Computed values

Compound	System	Functional	Remark	Result
amorphous InZnO_x (In/Zn = 2/1)	Zn atom (bonded to 4 O at 1.88 to 2.03 Å), quenched sample no. 1, free of defects	r2SCAN with semicore states	such values missed their lab check; a learned potential made the glass	⁶⁷Zn NQCC (C_Q) 32.3 MHz
oxygen interstitial close to the amorphous Al₂O₃/amorphous InGaZnO₄ interface	2.3 Å from interface 1 in a-InGaZnO₄, bonded to 2 O for q = +2 and to 2 Ga + 1 Zn for q = -2	HISS	one site in one model; the defect moves or rebonds away from this site; not converged with the cell's size; the same calculation in HSE06 missed its lab check	U_eff (q = 0) 1.23 eV